| compound | symmetry | system | functional | remark | result |
|---|---|---|---|---|---|
| In5PdDy | P4/mmm | - | DFT (r2SCAN) | 4f moments left out | magnetic moment 0.00 Bohr magnetons per atom |
| Ta8Nb3W2 | P-1 | (021) surface, slab: large | RPBE | - | oxygen adsorption energy calculated with the RPBE functional -2.287 eV |
| AlGaMg28Cu2O32 | Cmmm | - | r2SCANh | - | calculated SOC-corrected band gap 2.05 eV; crystallographic density Dx 3.97 g/cc; signed distance to the hull of all other phases (positive above) 52 meV/atom |
| Ta2ScLuO8 | P2 | - | hybrid DFT (HSE06) | - | calculated minimum direct band gap 5.87 eV |